Calculated properties

CaNa$_2$ZrS$_4$ (calcium sodium zirconium sulfide) (Pc, #7) (at the lattice parameters of CaCu$_2$ZrS$_4$) was studied in HSE06, where its calculated band gap equals 2.28 eV. rock-salt PbS (orthorhombic Pmmn starting cell) was studied in r2SCAN+rVV10, where its energy of formation equals -0.74 eV/atom. In the lab, PbS (Fm-3m) shows a formation enthalpy of -100 kJ/mol (298 K). cubic perovskite CsMnF$_3$ was studied in PBEsol (remark: not the ground state; doubtful), where its energy of formation equals -2.52 eV/atom. Al2 N1 P1 (P$\bar{4}$m2, #115) (ordering with Pm symmetry, 67% of pairs unlike) was studied in PBE0 (remark: doubtful: it includes the strain energy of another functional's geometry), where its energy relative to the R3m order equals -65.51 meV/atom.